HISS predicts that interstitial H in amorphous In-Ga oxide (In:Ga = 1:5) (180-atom sample no. 6) (remark: a learned potential made the glass; the activation energy is too high, to judge by measurements) has a long-range migration barrier from the deepest site (charge +1) of 1.67 eV.
HSE06 predicts that amorphous indium gallium zinc oxide (In:Ga:Zn = 3:1:2 in atomic ratio) with interstitial hydrogen (168-atom cell, configuration 6) (remark: a learned potential made the glass; the activation energy is too high, to judge by measurements; the highest saddle's energy is only estimated; corrected for the glass's own relaxation) has a long-range migration barrier from the deepest site (charge +1) of 1.11 eV.
DD-PBE0 predicts that interstitial H in amorphous In-Ga-Zn oxide (In:Ga:Zn = 1:3:6) (154-atom sample no. 3) (remark: a learned potential made the glass; the activation energy is too high, to judge by measurements) has a long-range migration barrier from the deepest site (charge +1) of 1.32 eV.
HSE06 predicts that oxygen vacancy in amorphous In–Ga–Zn–O (In:Ga:Zn = 3:1:1) (168-atom cell, configuration 6) (remark: a learned potential made the glass; not checked against measurements) has a long-range migration barrier from the deepest site (charge +2) of 1.78 eV.